{"formula": "Ta4SiSb2 (110)", "sg": "No. 140", "xc": "r2SCAN", "remark": "on (110), with the saddle 0.20 eV below the gas", "Ea(H2(g) dissociative adsorption, r2SCAN) [eV]": 0.00}
{"formula": "GdB2C2 (001)", "sg": "No. 127", "xc": "r2SCAN", "Ea(H2(g) dissociative adsorption, r2SCAN) [eV]": 0.18, "r2SCAN H2* dissociation barrier [eV]": 0.33, "energy of the H2 dissociation transition state with the r2SCAN functional [eV]": 0.18, "adsorption energy of intact H2 (r²SCAN) [eV]": -0.15, "final-state energy for H2 dissociation onto adjacent sites (r2SCAN) [eV]": -0.35}
{"formula": "ScZrN2", "sg": "R-3m", "case": "(10-14) surface", "xc": "r2SCAN", "Ea(H2(g) dissociative adsorption, r2SCAN) [eV]": 0.56, "r2SCAN H2* dissociation barrier [eV]": 0.66, "energy of the H2 dissociation transition state with the r2SCAN functional [eV]": 0.56, "adsorption energy of intact H2 (r²SCAN) [eV]": -0.10, "final-state energy for H2 dissociation onto adjacent sites (r2SCAN) [eV]": 0.35}